Within LDA against the same structure, intermetallic ScCuSn in P63mc, no. 186 (compare: structure) is found to have an E − E_ref (LDA, ref: lower-energy structure in the trial report) of 7 meV/atom.

CsCl-type CaPd in Pm-3m (compare: structure) was studied in LDA against the same structure, where its E − E_ref (LDA, ref: lower-energy structure in the trial report) equals -2 meV/atom.

Heusler InPd2Y (compare: structure) was studied in LDA against the same structure, where its E − E_ref (LDA, ref: lower-energy structure in the trial report) equals 7 meV/atom.

Within LDA against the same structure, intermetallic RhSn2 in I4/mcm, no. 140 (compare: structure) is found to have an E − E_ref (LDA, ref: lower-energy structure in the trial report) of -5 meV/atom.